Simulation summary

Formula	Space group	System	Theory	Remark	Result
alpha-gallium nitride	-	P substituting for Ga, q = +2, w/o free-carrier scattering, directional avg.	HSE06 (partly with r2SCAN force constants) + T-matrix and Boltzmann transport	the same calculation in r2SCAN missed its lab check on dopants that give free carriers; the defect's scattering is probably a little low	defect density required to reduce the lattice thermal conductivity by 10% at room temperature 9.8e+18 per cm³; defect density required to reduce the lattice thermal conductivity by 50% at room temperature 2.4e+20 per cm³
Au3Y	Pmmn	DFT-r2SCAN optimised structure, a_0 < c_0 < b_0	PBEsol	-	ballistic-limit conductance per cross-sectional area, current crossing the (111) plane 0.465 ×10¹⁵ S/m²